An F atom (in C2F3O2; bonded to C; one of 3 alike) of reacted CF3COOH (split into C2F3O2 (on Si) and H (on O)) on SiO2 (amorphous, dried, strained and exposed Si, free OH: 1.4/nm²) (coverage 0.69 per nm²) was studied in HSE06 ΔSCF on r2SCAN+rVV10 geometries (remark: its lab check passed, but had no case like this; one small patch, and a learned potential made the glass; the surface is metastable, as it has a lower form; other products may be lower), where its F 1s binding energy (referenced to the vacuum level of the adsorbate-free surface, calibrated to one measured line) equals 694.22 eV.

Within PBEsol ΔSCF on r2SCAN+rVV10 geometries, a surface F atom (bonded to 2 Hf, and to Hf of the adsorbate; 0.7 Å below the adsorbate-free surface's top heavy atom) beside intact adsorbed HfCl4 on fluorinated m-HfO2(-111) at a coverage of 18.3 F atoms nm⁻² (coverage 0.76 per nm²) (remark: its lab check passed, but had no case like this; the surface is metastable, as it has a lower form; partly dissociated, with a bond stretched by over 18%; a bond of the surface opens) is found to have a F 1s binding energy (referenced to the vacuum level of the adsorbate-free surface, calibrated to one measured line) of 692.46 eV.

An F atom (bonded to W, and to Al of the surface; F-W 2.05 Å, F-surface Al 1.89 Å; one of 2 alike) of intact adsorbed WF6 on clean RuAl(110) slab (coverage 1.00 per nm²) was studied in PBEsol ΔSCF on r2SCAN+rVV10 geometries (remark: its lab check passed, but had no case like this; partly dissociated, with a bond stretched by over 18%; at best metastable, as a reacted form is lower), where its F 1s binding energy (referenced to the Fermi level, calibrated to one measured line) equals 685.11 eV.

An F atom (bonded to Si of the surface) of reacted hexafluorobutadiene (split into C4F5 (on Ni and Si) and F (on Si)) on pristine NiSi(010) in the Pnma setting with b as the smallest lattice parameter (coverage 0.89 per nm²) was studied in r2SCAN ΔSCF on r2SCAN+rVV10 geometries (remark: its lab check passed, but had no case like this; the thin slab distorts; the surface is metastable, as it has a lower form; other products may be lower), where its F 1s binding energy (referenced to the Fermi level, calibrated to one measured line) equals 684.97 eV.

An F atom (bonded to Mo; accepting an H bond from O; F-Mo 1.89 Å; one of 4 alike) of intact adsorbed MoF6 on OH-terminated amorphous Al2O3 (7.2 OH nm⁻²) (coverage 0.90 per nm²) was studied in PBEsol ΔSCF on r2SCAN+rVV10 geometries (remark: its lab check passed, but had no case like this; one small patch, and a learned potential made the glass; the surface is metastable, as it has a lower form; includes a rearrangement of the slab; at best metastable, as a reacted form is lower; a bond of the surface opens), where its F 1s binding energy (referenced to the vacuum level of the adsorbate-free surface, calibrated to one measured line) equals 690.04 eV.

Within HSE06 ΔSCF on r2SCAN+rVV10 geometries, an F atom (bonded to C; one of 3 alike) of intact adsorbed CF3COOH on bare Si(100), with buckled dimers (p(2×2)) (coverage 0.85 per nm²) (remark: at best metastable, as a reacted form is lower) is found to have a F 1s binding energy (referenced to the vacuum level of the adsorbate-free surface, calibrated to one measured line) of 692.77 eV.

Within PBEsol ΔSCF on r2SCAN+rVV10 geometries, a surface F atom (bonded to Al of the adsorbate; 1.8 Å above the adsorbate-free surface's top heavy atom) beside reacted AlMe2(OiPr) (split into C4H10AlFO (with F from the slab, on F) and CH3 (on Si)) on β-Si3N4(0001) with 6.0 F and 6.0 NH per nm² (coverage 0.67 per nm²) (remark: its lab check passed, but had no case like this; other products may be lower) is found to have a F 1s binding energy (referenced to the vacuum level of the adsorbate-free surface, calibrated to one measured line) of 690.18 eV.

An F atom (bonded to 3 Mo of the surface; one of 2 alike) of reacted F2 (split into 2 × F (on Mo)) on clean Mo(110) surface (coverage 0.89 per nm²) was studied in r2SCAN ΔSCF on r2SCAN+rVV10 geometries (remark: its lab check passed, but had no case like this; other products may be lower), where its F 1s binding energy (referenced to the Fermi level, calibrated to one measured line) equals 684.66 eV.